Computed values

formula  space group  case  method  remark  result
HfC  Fm-3m  Re migration by the interstitial mechanism  optB86b-vdW on r2SCAN geometries  not checked against measurements  barrier to long-range 3D migration 0.54 eV; highest saddle-point energy along the Re diffusion path relative to bulk Re 10.55 eV
In-Ga-Zn oxide (amorphous, 10:1:1 metal atomic ratio)  -  O atom (bonded to 3 In and 1 Zn; 2.80 Å from the defect) at an O vacancy (charge 0; the missing O was bonded to 4 In; nearest metals In at 1.5 Å, In at 1.9 Å, In at 2.4 Å, In at 2.6 Å and In at 3.7 Å)  LAK on r2SCAN geometries  such values missed their lab check; a learned potential made the glass; includes a lasting rearrangement of the glass; the sign means little, as η is near 1  nuclear quadrupole coupling constant C_Q of ¹⁷O 2.15 MHz
interstitial O atom beneath the Rh(111) surface  -  adsorbate density 14.2 O nm⁻² (8/cell), lowest-energy subsurface position of the weakest-bound atom for depths down to 2.15 Å, remaining adsorbates on the surface  BEEF-vdW on rescaled rev-vdW-DF2 geometries  the same calculation in rev-vdW-DF2 missed its lab check on pure metals  energy with respect to surface-adsorbed O 1.29 eV
Mn at the Σ5 (001) twist GB in bcc Mo  -  Γ = 1/0.99 atoms/nm²  RPBE  the same calculation in r2SCAN missed its lab check  solute segregation energy to the lowest-energy site from a substitutional site in bulk Mo (negative if bound) -0.57 eV
a-In-Zn-O (cation ratio In:Zn = 1:2)  -  O atom (neighbours Zn at 1.93 Å (which has 4 O), Zn at 2.02 Å (4 O), In at 2.18 Å (6 O), In at 2.29 Å (4 O); 3.2 Å from the defect) at an O vacancy holding one H (charge -1; as H on metal; the missing O was bonded to 2 In and 2 Zn; nearest metals Zn at 1.9 Å, In at 2.1 Å, In at 2.3 Å, Zn at 2.7 Å and Zn at 3.2 Å)  r²SCAN  such values missed their lab check; a learned potential made the glass; it may ionize in a larger cell; metals trap two of the electrons, and in HSE06 such forms are almost never as stable as charge +1  nuclear quadrupole coupling constant C_Q of ¹⁷O 2.80 MHz; asymmetry parameter η of the electric field gradient tensor 0.23
gas-phase ion-pair formation e⁻ + LaCl3(PMe3) → LaCl3⁻ + PMe3⁺ + e⁻  -  -  PBE0-D3(BJ)//ωB97X-D3(BJ)  not checked against measurements  thermochemical reaction threshold ΔE(0 K) 7.45 eV
the reaction CHCHCCCHCHC* → CCHCHCC* + C2H2* on Ir(100)  -  -  RPBE//rev-vdW-DF2  not checked against measurements  reaction energy with each species adsorbed separately -0.10 eV
SiH2I2/β-Si3N4(0001) (clean surface)  -  undissociated, 0.67 molecules/nm²  r2SCAN+rVV10  the surface is metastable, as it has a lower form; at best metastable, as a reacted form is lower in r2SCAN+rVV10  net charge of the adsorbed species by Bader partitioning 0.21 e; ΔE_vac on adsorption -1.10 eV
gas-phase dissociative ionization e⁻ + Sb(SiMe3)Cl2 → SbCl2⁺ + SiMe3 + 2 e⁻  -  -  CCSD(T)//ωB97X-D3(BJ)  not checked against measurements  thermochemical reaction threshold ΔE(0 K) 10.82 eV
AlSb (F-43m) with Cd on 6.25% of the Al sites (1.1×10²¹ cm⁻³)  -  periodic array of neutral dopants, at the undoped r2SCAN+rVV10 lattice, no spin-orbit coupling  r²SCAN  not checked against measurements  L-valley offset from the conduction band edge in the undoped material 0.229 eV; doping-induced shift of the L valley relative to the conduction band edge 0.023 eV; energy separation of the Γ valley from the lowest conduction band minimum in the undoped crystal 0.626 eV; change in Γ-valley energy upon doping, measured from the conduction band edge 0.006 eV
4H-SiC  -  As_Si–Be_Si pair, 4H polytype, charge 0, spin 1/2, on the hexagonal site of Si and the quasi-cubic site of Si, about C1 symmetry, nucleus: As with 4 C at 1.89 to 1.94 Å, part of the defect, 4.51 Å from the atom with the most spin  PBEsol on HSE06 geometries  -  ⁷⁵As nuclear quadrupole coupling constant -41.0 MHz; net spin within the atom's Voronoi cell 0.003 electrons
Si self-diffusion along the Σ7 (321)[-111] symmetric tilt grain boundary in diamond-cubic Si  -  charge 0  HSE  not checked against measurements  Si vacancy formation energy 0.95 eV; formation energy of the Si self-interstitial atom (SIA) 1.76 eV
an As dangling bond (backed by two Ga and one In) near the interface of Al2O3 on In0.5Ga0.5As(110)  -  1.0 Å into the In0.5Ga0.5As from interface 1, the upper (110) face of In0.5Ga0.5As against Al2O3, total charge 0, reaction: among the atoms of As• + HCl, a step that breaks As-Ga, Al-O, Al-O, Al-O, Al-Cl and O-H and forms As-Cl, Ga-O, Al-O, Al-H, O-Al, Al-O and Al-H  RPBE  one path at one site in one model; may include a change elsewhere in the stack; the reactants have a lower arrangement; not checked against measurements  initial-state energy relative to the isolated neutral dangling bond and gas-phase HCl 1.52 eV
bixbyite Y2O3  -  Al_Y–N_O pair, lowest-energy structure taken separately for each charge  r²SCAN  the supercell may bias an open shell's anisotropy; not checked against measurements  lower bound over defect orientations of the formation energy change per unit tensile biaxial strain in the (001) plane, defect charge 0 67 meV/%; maximum dE_f/dε over defect orientations for biaxial tensile strain in the (001) plane, charge state 0 131 meV/%; strain sensitivity of the defect formation energy under [110] uniaxial tensile stress, signed minimum over orientations (q = 0) 14 meV/%; highest slope of formation energy vs. tensile strain among defect orientations, uniaxial stress along [110], charge 0 70 meV/%
Ge dangling bond with O_3 back-bonding and an added H, near the GeO2-on-Ge(111) interface  -  5.9 angstroms inside the GeO2 (amorphous) from interface 2  HSE  one site in one model; its depth differs with its charge; a lower structure may be missing; not checked against measurements  Eb vs. free H atom (EF = EV of Ge, positive if bound) 3.19 eV; H binding energy with respect to the isolated atom, Fermi energy at the centre of the Ge band gap (positive if binding is favourable) 3.53 eV
gas-phase ion-pair formation e⁻ + MnCp(CO)(NCMe) → MnCp(CO)⁻ + MeCN⁺ + e⁻  -  NCMe: acetonitrile  PBE0-D3(BJ)//ωB97X-D3(BJ)  not checked against measurements; a ground state's spin is unsure  thermochemical reaction threshold ΔE(0 K) 11.74 eV
(2×1) Ge(100) with one hydrogen atom chemisorbed on each atom of the surface dimers  -  etch step (*Ge)2(*GeH)GeF + HF(g) → (*Ge)2GeF2 + *GeH2 (HF breaking the Ge-Ge dimer bond), simulation box with 1.28 nm² in-plane area  transition-state theory on RPBE//r2SCAN+rVV10  r2SCAN+rVV10 missed its lab check on barriers  decadic logarithm of the barrier-crossing rate constant in s⁻¹ from the adsorbed state at 25 °C -9.5; decadic logarithm of the barrier-crossing rate constant in s⁻¹ from the adsorbed state at 250 °C 0.0
InGaZnO4 with an amorphous structure  -  O atom (bonded to 3 In and 1 Ga; 3.45 Å from the defect) at an O vacancy holding one H (charge -1; as H on metal; the missing O was bonded to 1 In, 2 Ga and 1 Zn; nearest metals Zn at 1.9 Å, Ga at 1.9 Å, In at 2.5 Å, Ga at 2.9 Å and Ga at 3.1 Å)  r²SCAN  such values missed their lab check; a learned potential made the glass; it may ionize in a larger cell; metals trap two of the electrons, and in HSE06 such forms are almost never as stable as charge +1; includes a lasting rearrangement of the glass; the sign means little, as η is near 1  nuclear quadrupole coupling constant C_Q of ¹⁷O 2.84 MHz; asymmetry parameter η of the electric field gradient tensor 0.95
Y  P63/mmc  (01-12) cleavage, interlayer spacing 1.42 Å at the cleavage plane  r²SCAN  a lower, probably false magnetic state was set aside  rigid-body separation energy E_sep at a crack opening of 1.05 Å 0.696 J/m2; rigid-body separation energy E_sep at a crack opening of 1.4 Å 1.001 J/m2; rigid-body separation energy E_sep at a crack opening of 1.9 Å 1.385 J/m2; rigid-body separation energy E_sep at a crack opening of 2.6 Å 1.779 J/m2; rigid-body separation energy E_sep at a crack opening of 3.6 Å 2.089 J/m2; unrelaxed W_sep at large separation 2.276 J/m2
amorphous In-Ga-Zn oxide (In:Ga:Zn = 2:3:1)  -  In atom (neighbours O at 2.07, 2.19, 2.24, 2.29, 2.48 and 2.63 Å; H at 1.91 Å; nearest metal Ga at 3.20 Å; 1.91 Å from the defect) at an O vacancy holding one H (charge +1; as H on metal; the missing O was bonded to 3 In and 1 Ga; nearest metals In at 2.3 Å, In at 2.4 Å, Ga at 2.4 Å, In at 2.5 Å and Ga at 2.8 Å)  HSE06 ΔSCF on r2SCAN geometries  not checked against measurements; a learned potential made the glass; without the cell's charged background, about 0.2 eV higher per unit of positive charge  XPS chemical shift ΔEb of the In 3d level relative to its mean in the defect-free film 0.05 eV
theta-Al2O3  C2/m  V_Al–H_i pair, charge +1, spin 3/2, on the Al site with 4 O at a mean 1.77 Å, about Cs symmetry, nucleus: Al with 4 O at 1.75 to 1.80 Å, 3.38 Å from the atom with the most spin, mean of 2 alike  PBEsol on HSE06 geometries  the isotropic part lacks core polarization  ²⁷Al Fermi contact coupling A_iso -4.11 MHz; ²⁷Al dipolar hyperfine coupling b (A∥ = a_iso + 2b) 0.23 MHz
the gas-phase abstraction Al(CH3CH(CH3)O)(CH3)2 + Cl → Al(CH3CH(CH2)O)(CH3)2 + HCl  -  -  collision-limit rate theory on ωB97M-V//ωB97X-D3(BJ)  no saddle was found, and the real rate may be far lower; the pair may be trapped as a complex  upper bound on log10(k∞/cm³ molecule⁻¹ s⁻¹) at 100 °C -9.4; upper bound on log10(k∞/cm³ molecule⁻¹ s⁻¹) at 200 °C -9.3; upper bound on log10(k∞/cm³ molecule⁻¹ s⁻¹) at 300 °C -9.3; upper bound on log10(k∞/cm³ molecule⁻¹ s⁻¹) at 400 °C -9.3
isolated H adatom on Fe(100)  -  -  transition-state theory on r2SCAN+rVV10 with RPBE's prefactor  this method missed its lab check on barriers  hopping rate per path in the easiest direction at 25 °C 2.1e+11 s⁻¹; hopping rate per path in the easiest direction at 100 °C 4.7e+11 s⁻¹
amorphous In-Ga-Zn oxide (In:Ga:Zn = 1:1:4)  -  O atom (bonded to 1 In, 1 Ga and 2 Zn; 3.04 Å from the defect) at interstitial H (charge +1; as a hydroxyl; nearest metals Zn at 2.3 Å, Ga at 2.4 Å, Zn at 2.5 Å, Ga at 2.6 Å and Zn at 3.1 Å)  HSE06 on r2SCAN geometries  such values missed their lab check; a learned potential made the glass; includes a lasting rearrangement of the glass  nuclear quadrupole coupling constant C_Q of ¹⁷O 1.97 MHz
a-SiOCN containing 11 at.% H (Si40O40N18C10H14 cell)  -  reaction Si-C + HBr → Si-Br + H-C of one molecule with one Si-C bond, at a single typical bond 1.86 Å long, where the attacked Si has 2 Si–O, 1 Si–N and 1 Si–C bonds and the leaving C has 2 C–H and 2 C–Si bonds, the reacting one at 109°, 110° and 112° to the others  transition-state theory on r2SCAN+rVV10  not checked against measurements; the glass is a bond-switching model; the highest of 2 saddles; a higher saddle may lie on the way; no tunnelling or back reaction  log10 of the frequency factor in s⁻¹ at 900 °C, zero-point term included 12.1
a-In-Ga-O (cation ratio In:Ga = 1:2)  -  O atom (bonded to 3 In; 1.45 Å from the defect) at interstitial H (charge -1; as a hydroxyl; nearest metals In at 2.5 Å, In at 2.5 Å, Ga at 2.5 Å, Ga at 2.6 Å and In at 2.6 Å)  r²SCAN  not checked against measurements; a learned potential made the glass; metals trap two of the electrons, and in HSE06 such forms are almost never as stable as charge +1; without the cell's charged background, about 0.2 eV higher per unit of positive charge; with the core hole its sign may differ  O 1s binding energy shift in the initial-state approximation, relative to the O mean in the pristine film -0.25 eV; initial-state O 1s core-level binding energy shift relative to the same atom in the defect-free structure 0.17 eV
amorphous In-Ga oxide (In:Ga = 1:1)  -  O atom (bonded to 3 In and 1 Ga; 3.52 Å from the defect) at an O vacancy holding one H (charge -1; as H on metal; the missing O was bonded to 2 In and 2 Ga; nearest metals Ga at 1.9 Å, In at 2.1 Å, In at 2.2 Å, Ga at 2.3 Å and Ga at 3.6 Å)  r²SCAN  not checked against measurements; a learned potential made the glass; metals trap two of the electrons, and in HSE06 such forms are almost never as stable as charge +1; without the cell's charged background, about 0.2 eV higher per unit of positive charge; with the core hole its sign may differ  O 1s binding energy shift in the initial-state approximation, relative to the O mean in the pristine film 0.48 eV; initial-state O 1s core-level binding energy shift relative to the same atom in the defect-free structure 0.07 eV
adsorbed Pt atom on suspended single-layer penta-PdSe2  -  -  HSE  the same atoms are lower as another defect; a charge is only barely stable; such values missed their lab check  ε(1+/0) − Ev 0.06 eV; Ec − ε(1+/0) 2.16 eV; vacuum-aligned ε(+1/0) -5.92 eV
clean (110) facet of RuAl  -  ordered monolayer of the phosphonic acid C11H23O3P (R-PO(OH)2 → RPO3H* + ½ H2, R = undec-10-enyl), grafting density 3.99 molecules/nm², 1 per simulation cell  r2SCAN+rVV10 on rev-vdW-DF2 geometries  this kind of calculation missed its lab check; r2SCAN+rVV10's magnetism here may be an artefact; such changes were mostly too negative  Φ_coated − Φ_uncoated -0.82 eV
In-Ga-Zn oxide (amorphous, 4:1:1 metal atomic ratio)  -  O atom (neighbours Ga at 1.85 Å (which has 3 O), Ga at 1.85 Å (4 O), In at 2.24 Å (6 O); 2.82 Å from the defect) at interstitial H (charge -1; as H on metal; nearest metals Ga at 1.6 Å, In at 2.0 Å, In at 3.1 Å, In at 3.3 Å and In at 3.4 Å)  r²SCAN  such values missed their lab check; a learned potential made the glass; usually not the lowest form at this charge; includes a lasting rearrangement of the glass  nuclear quadrupole coupling constant C_Q of ¹⁷O 6.47 MHz; asymmetry parameter η of the electric field gradient tensor 0.63
a-In-Zn-O (cation ratio In:Zn = 1:1)  -  O atom (neighbours Zn at 1.93 Å (which has 4 O), In at 2.03 Å (4 O), Zn at 2.05 Å (5 O), Zn at 2.08 Å (4 O); 2.42 Å from the defect) at an O vacancy (charge +2; the missing O was bonded to 2 In and 2 Zn; nearest metals In at 2.4 Å, In at 2.7 Å, Zn at 2.7 Å, Zn at 2.7 Å and Zn at 2.7 Å), spectral broadening 1 eV, measured ZnO peak used as the energy calibration standard  r2SCAN with a full core hole  not checked against measurements; a learned potential made the glass  O K-edge XAS peak cross-section (1st of 2 peaks) 1.05 Mb; maximum cross-section σ_max of O K-edge absorption peak 2 of 2 0.57 Mb
aqueous conversion of [Pd(C5H7O2)(OH)(H2O)] (square planar, singlet, ligand bound by 2 carbonyl O) to [Pd(C5H7O2)(OH)(H2O)2] (square planar, singlet, ligand bound by 1 C)  -  balanced by liquid water; ligand, in any protonation state: acetylacetonate  r2SCAN-D4/SMD//B3LYP-D4 with no outer waters  not checked against measurements  Gibbs energy change under standard-state conditions at 25 °C 39.0 kJ/mol